When Sr2Rh3Ga (R-3m) is calculated with r2SCAN, the theoretical density is 8.02 g cm⁻³, the formation energy with respect to competing phases is 3 meV per atom, the atomization energy per atom is 4.27 eV per atom and the electronic density of states at the Fermi level N(EF) is 0.40 per eV per atom.
When Ir2 Mg1 Sc3 (#164) is calculated with r2SCAN, the magnetic moment is 0.00 Bohr magnetons per atom.